DFT results

formula & space group & case & functional & remark & result \\
\hline
rhombohedral Ge4 Ni1 Pd2 & R-3m & - & PET-OMat-S (machine-learned potential) & - & formation energy -0.25 eV/atom \\
MgRh2 & P63/mmc & (10-10) surface, 13.2 Å film & HSE12 & doubtful: it includes the strain energy of another functional's geometry & specific surface energy 1.64 J m-2 \\